First-principles data

Calculations on hexagonal zinc telluride(11-20) surface in P63mc, #186 (thickness t = 4.4 Å) with DFT (PBE) yield an E_vac − E_CBM of 2.93 eV. Experimentally, ZnTe (cubic, F-43m) has an electron affinity of 3.5 eV. Calculations on a 2D form of MoSeTe in R3m, #160 (layer count 2) with optB86b-vdW (remark: doubtful) yield an E_vac − E_CBM of 4.92 eV.